Task: estimate the PET-OMat-S (machine-learned potential) result for AuCuNiSr [Pm].
Answer: V/N 21.3 Å^3/atom